Simulation summary

Crystal & Case & expt. & Theory & Calculated band gap [eV] \\
\hline
wurtzite boron nitride (11-20) & film thickness 5.1 Å & bulk BN (hexagonal, P63/mmc): band gap = 5.97 eV (bulk) & HSEsol & 5.31 \\